{"formula": "solid Al(C14H26N3)(Me)2 (C14H26N3 has SMILES CC(C)(C)NCc1ccc(CNC(C)(C)C)[n-]1)", "case": "crystal of discrete molecules packed in P-1, 2 f.u. in the primitive cell", "xc": "rev-vdW-DF2", "average Al–N bond length [Å]": 2.114, "average Al–C bond length [Å]": 1.991, "shortest intermolecular d(C···H) [Å]": 2.48, "shortest H···H contact between neighboring molecules [Å]": 2.14, "shortest C···C contact between neighboring molecules [Å]": 3.50}
{"formula": "8-formula-unit SrTiO3 perovskite supercell with 1 La substituted for Sr and 1 Ga for Ti", "case": "one SQS supercell relaxed to zero stress, P1 symmetry, a_pc ≤ b_pc ≤ c_pc, monodomain, fixed-strain response at T = 0 K", "xc": "PBEsol", "remark": "the same calculation in r2SCAN+rVV10 missed its lab check; functionals disagree on how polar it is; seems to include a switch that may be irreversible; the cell is polar, so this may be a frozen ferroelectric's response; omits the quantum motion that keeps real SrTiO3 non-polar", "ε_r along c between E = −1 and +1 MV/cm": 209, "induced polarization at 1 MV/cm in the stiffer direction along the c axis [μC/cm²]": 14.02, "energy-storage density W at E = 1 MV/cm (E ∥ c, stiffer polarity) [J/cm³]": 5.04, "field-induced polarization at 1 MV/cm along c (softer field polarity) [μC/cm²]": 22.75, "U_stored (E = 1 MV/cm, E ∥ c, softer polarity) [J/cm³]": 6.70}
{"formula": "I atom transfer from adsorbed SiHI to the Si-terminated NbSi2(10-12) surface, leaving SiH*", "xc": "harmonic transition-state theory on rev-vdW-DF2", "remark": "this method missed its lab check on barriers; the saddle is mainly another motion than the bond's breaking", "log10 of the rate constant of the forward reaction in s⁻¹ at 200 °C": 6.9, "log10 of the rate constant of the forward reaction in s⁻¹ at 300 °C": 7.9, "log10 of the rate constant of the forward reaction in s⁻¹ at 400 °C": 8.6, "base-10 logarithm of the per-site reverse rate constant in s⁻¹ at 300 °C and unit coverages": 1.8}
{"formula": "the transition state of the gas-phase reaction Al(CH3CH(CH3)O)(CH3)2 + Si(OCH3)(OSiH3)3 → Al(OSi(OSiH3)3)(CH3)2 + CH3CH(CH3)OCH3", "case": "singlet path; second reactant: a molecular model of a methoxy group; surface modeled: silica", "xc": "ωB97X-D3(BJ)", "r(C–O) for the bond being formed [Å]": 2.11, "Mayer bond index for the forming C-O bond": 0.34}
{"formula": "Si dangling bond (back-bonded to two Ge and one Si) near the HfO2/SiO2/Si0.75Ge0.25(001) interface with Si0.75Ge0.25 strained to Si", "case": "0.6 Å into the Si0.75Ge0.25 from interface 4, the lower (001) face of Si0.75Ge0.25 against SiO2, total charge 0, reaction: Si• + HF → Si-F + H", "xc": "HSE06 + transition-state theory with a kT/h prefactor", "remark": "one path at one site in one model; a route with other bond changes is lower; the released atom ends up bonded, not free; not checked against measurements", "base-10 logarithm of the zero-point-corrected forward rate in s⁻¹ at 125 °C": -5.7, "base-10 logarithm of the zero-point-corrected forward rate in s⁻¹ at 400 °C": 2.1, "base-10 logarithm of the reverse rate constant (s⁻¹) including zero-point energy at 125 °C": -7.1, "base-10 logarithm of the reverse rate constant (s⁻¹) including zero-point energy at 400 °C": 1.3}
{"formula": "gas-phase dissociation AlCl3(CO)⁻ → AlCl2(CO)⁻ (as loosely held pieces) + Cl", "xc": "ωB97M-V//ωB97X-D3(BJ)", "remark": "not checked against measurements", "fragmentation energy at 0 K [eV]": 4.51}
{"formula": "IGZO", "sg": "#10", "case": "fluorine-lithium pair (F(O)–Li(Zn)), Ga and Zn ordered in rows, charge 0, on the O site with 1 Zn at 1.98 Å and 3 In at 2.15 to 2.17 Å, atom: O with 2 Ga at 1.87 Å, 1 Li at 1.97 Å and 1 Zn at 2.28 Å, 2.0 Å from the defect", "xc": "r2SCAN", "net Bader charge on O in the ground state [e]": -1.32, "change in O Bader charge relative to the perfect crystal [e]": -0.02}
{"formula": "AlClI3* on γ-TiAl(110) with Al termination", "xc": "r²SCAN+rVV10//rev-vdW-DF2", "remark": "the same calculation in rev-vdW-DF2 missed its lab check; a bond is so stretched that an adsorbate may be little more than its pieces; the slab's lower magnetic state isn't used", "formation energy relative to Al(s), HCl(g), HI(g) and H2(g) [eV]": -5.98}